First-principles data

crystal & case & theory & remark & energy change of reaction, final state = separated products [eV] & reaction energy, final state = products on the surface before desorption [eV] & desorption energy of the gaseous product [eV] \\
\hline
β-Si3N4(0001) with mixed NH2 (6.0 per nm²) and NH (6.0 per nm²) termination & reaction N-H* + N-SiCl3* → (N)2SiCl2* + HCl (later ligand exchange; following N-H* + SiCl4 → N-SiCl3* + HCl; the grafted Si is bonded to one NH of the surface), 1.50 nm² supercell & ωB97M-V//r2SCAN+rVV10 & not checked against measurements & 1.10 & 0.34 & 0.75 \\